TlH5P2O8 [C2/c, no. 15], p-type transport; HSE06 + SOC; largest ratio of power factor to scattering time at room temperature: 4.6 ×10¹⁰ W/(m K² s); largest ratio of power factor to scattering time at 600 K: 7.8 ×10¹⁰ W/(m K² s); largest ratio of power factor to scattering time at 900 K: 8.9 ×10¹⁰ W/(m K² s)
CuMnFe4O8 [F-43m, no. 216]; r2SCAN+U; barycentre of the filled part of the O 2p band referenced to the Fermi energy: -3.66 eV